Computed values

clean Ge(100)-p(2×2) surface with asymmetric dimers, surface Ge atom (bonded to 3 Ge, and to N of the adsorbate; 0.5 Å below the adsorbate-free surface's top heavy atom; one of 2 alike) beside the adsorbed product of the step Ti(NMe2)4 → Ti(NMe2)3* + NMe2*, 0.78 nm⁻² coverage
functional: PBEsol ΔSCF on r2SCAN+rVV10 geometries
remark: its lab check passed, but had no case like this; a 3p hole stands in for the 3d one; the product may have lower forms
core-level Ge 3d5/2 binding energy (from the vacuum level of the adsorbate-free surface, calibrated to one measured line): 33.89 eV
core-level Ge 3d5/2 binding-energy shift (relative to the substrate's own line): 0.06 eV